DFT results

[PBEsol on HSE06 geometries] ordered Hf0.5Zr0.5O2 [Pc, No. 7], germanium on the hafnium site, polar orthorhombic phase, Hf and Zr in alternate (001) planes, charge -1, spin 1/2, about C1 symmetry, nucleus: Zr with 7 O at 2.06 to 2.29 Å, 3.45 Å from the atom with the most spin (remark: this charge is never the stable one): net spin within the atom's Voronoi cell = 0.005 electrons